formula & symmetry & theory & result \\
\hline
CsAg2MoCl8 & P-1 & r2SCAN+U+rVV10 & mean atoms-in-molecules (AIM) basin volume for Cs 36.0 Å3; mean atoms-in-molecules (AIM) basin volume for Ag 19.3 Å3; mean atoms-in-molecules (AIM) basin volume for Mo 12.2 Å3; mean atoms-in-molecules (AIM) basin volume for Cl 28.5 Å3 \\
Ca2Ni3IrSb4 & P-4m2 & r2SCAN & mean atoms-in-molecules (AIM) basin volume for Ca 14.2 Å3; mean atoms-in-molecules (AIM) basin volume for Ni 16.0 Å3; mean atoms-in-molecules (AIM) basin volume for Ir 24.6 Å3; mean atoms-in-molecules (AIM) basin volume for Sb 24.9 Å3 \\
Sr2MgNbO6 & Fm-3m & r2SCAN & mean atoms-in-molecules (AIM) basin volume for Sr 16.4 Å3; mean atoms-in-molecules (AIM) basin volume for Mg 4.3 Å3; mean atoms-in-molecules (AIM) basin volume for Nb 8.5 Å3; mean atoms-in-molecules (AIM) basin volume for O 13.8 Å3 \\
ZrMn6Si6 & P6/mmm & r2SCAN & mean atoms-in-molecules (AIM) basin volume for Zr 13.1 Å3; mean atoms-in-molecules (AIM) basin volume for Mn 11.0 Å3; mean atoms-in-molecules (AIM) basin volume for Si 15.0 Å3 \\
GdCmV2O8 & I-4m2 & r2SCAN & mean atoms-in-molecules (AIM) basin volume for Gd 14.1 Å3; Bader basin volume averaged over Cm sites 16.3 Å3; mean atoms-in-molecules (AIM) basin volume for V 7.5 Å3; mean atoms-in-molecules (AIM) basin volume for O 15.3 Å3 \\
W2CoB2 & Immm & r2SCAN & mean atoms-in-molecules (AIM) basin volume for W 12.6 Å3; mean atoms-in-molecules (AIM) basin volume for Co 9.8 Å3; mean atoms-in-molecules (AIM) basin volume for B 7.9 Å3 \\
CrRh2 & I4/mmm & r2SCAN & mean atoms-in-molecules (AIM) basin volume for Cr 10.0 Å3; mean atoms-in-molecules (AIM) basin volume for Rh 15.3 Å3 \\
V6Ga5 & P63/mmc & r2SCAN & mean atoms-in-molecules (AIM) basin volume for V 11.8 Å3; mean atoms-in-molecules (AIM) basin volume for Ga 17.4 Å3 \\
Sr3Pt2Bi3 & Cmcm & r2SCAN+rVV10 & mean atoms-in-molecules (AIM) basin volume for Sr 20.2 Å3; mean atoms-in-molecules (AIM) basin volume for Pt 30.6 Å3; mean atoms-in-molecules (AIM) basin volume for Bi 34.5 Å3 \\
Tl2InUTe4 & P2/m & r2SCAN+rVV10 & mean atoms-in-molecules (AIM) basin volume for Tl 32.3 Å3; mean atoms-in-molecules (AIM) basin volume for In 21.7 Å3; mean atoms-in-molecules (AIM) basin volume for U 23.8 Å3; mean atoms-in-molecules (AIM) basin volume for Te 41.0 Å3 \\
Ni2O(SO4) & I4_1/amd & r2SCAN+U & mean atoms-in-molecules (AIM) basin volume for Ni 9.2 Å3; mean atoms-in-molecules (AIM) basin volume for S 3.4 Å3; mean atoms-in-molecules (AIM) basin volume for O 13.1 Å3 \\
LaIr2GaSi & P4/nmm & r2SCAN & mean atoms-in-molecules (AIM) basin volume for La 19.6 Å3; mean atoms-in-molecules (AIM) basin volume for Ir 23.1 Å3; mean atoms-in-molecules (AIM) basin volume for Ga 13.9 Å3; mean atoms-in-molecules (AIM) basin volume for Si 11.0 Å3 \\
Tl2TbBiSe4 & P2/m & r2SCAN+rVV10 & mean atoms-in-molecules (AIM) basin volume for Tl 30.5 Å3; mean atoms-in-molecules (AIM) basin volume for Tb 17.2 Å3; mean atoms-in-molecules (AIM) basin volume for Bi 23.6 Å3; mean atoms-in-molecules (AIM) basin volume for Se 32.8 Å3 \\
BaRu2Si2 & I4/mmm & r2SCAN & mean atoms-in-molecules (AIM) basin volume for Ba 25.8 Å3; mean atoms-in-molecules (AIM) basin volume for Ru 21.2 Å3; mean atoms-in-molecules (AIM) basin volume for Si 17.6 Å3 \\
Ni4Pt & Imma & r2SCAN & mean atoms-in-molecules (AIM) basin volume for Ni 10.4 Å3; mean atoms-in-molecules (AIM) basin volume for Pt 16.9 Å3 \\
C16H15FN2O4 & P-1 & r2SCAN+rVV10 & mean atoms-in-molecules (AIM) basin volume for C 8.9 Å3; mean atoms-in-molecules (AIM) basin volume for H 5.9 Å3; mean atoms-in-molecules (AIM) basin volume for O 16.2 Å3; mean atoms-in-molecules (AIM) basin volume for N 20.2 Å3; mean atoms-in-molecules (AIM) basin volume for F 15.8 Å3 \\